Calculated properties

Within PET-MAD-S 1.6 (machine-learned potential), Na4CsH5 [R-3m] is found to have a G_Hill of 15.74 GPa, a Young's modulus (Voigt–Reuss–Hill average) of 36.10 GPa, a stiffness matrix element C11 of 37.87 GPa, a stiffness matrix element C12 of 9.92 GPa, a stiffness matrix element C13 of 4.71 GPa and a stiffness matrix element C33 of 39.00 GPa.
Within WC, PdBi2BaO5 [P4/mbm, no. 127] is found to have a theoretical direct gap Eg,dir of 1.307 eV.
Within PET-OMat-S (machine-learned potential), Sn3Fe13 [Pm-3m, no. 221] is found to have an E_f of 0.06 eV/atom.
SnInSc4C2 [P-6m2, no. 187] was studied in r2SCAN, where its theoretical density equals 4.937 g/cm3, its average nearest-neighbour interatomic distance equals 2.514 Å, its lattice parameter along the a axis equals 3.362 Å, its length of lattice vector c equals 15.03 Å and its ⟨dNN⟩ (Sc site, 3-fold coordination) equals 2.292 Å.
Within HSE06, Al5P2Sb3 [Imm2] is found to have a theoretical E_gap of 1.03 eV.
TiZrTe6 [P-1, no. 2] was studied in HSE06+D3(BJ), where its electronic density of states near the Fermi level (within about 0.4 eV) equals 0.236 states/eV per atom.
Within HSE06, CdAg2GeTe3Se [Cm, no. 8] is found to have a theoretical direct gap Eg,dir of 0.560 eV and a directionally averaged hole effective mass (harmonic mean) of 0.189 m_e.
Within r2SCAN, Ti3Nb [Pmmn] is found to have an electronic density of states near the Fermi level (within about 0.2 eV) of 1.180 states/eV per atom.
Within HSE06, BiLa3Se2 [P-3m1, no. 164] (at 0.5 GPa) is found to have an electronic density of states near the Fermi level (within about 0.2 eV) of 0.361 states/eV per atom.
ZnCa2Sb2 [C2/m, no. 12] was studied in SG4, where its average volume per atom equals 26.2 Å^3/atom.
As measured, Fe2O3 (hematite, R-3c) has an ordered moment of 4.9 μB (for Fe, bulk). post-perovskite Fe2O3 [Cmcm] was studied in PBEsol, where its electronic density of states near the Fermi level (within about 0.2 eV) equals 0.854 states/eV per atom, its spin polarization around the Fermi energy equals -90.05 % and its maximum atom-resolved spin moment equals 3.713 Bohr magnetons.
Within r2SCAN, NiIr8 [I4/mmm, no. 139] is found to have an average volume per atom of 14.0 Å^3/atom.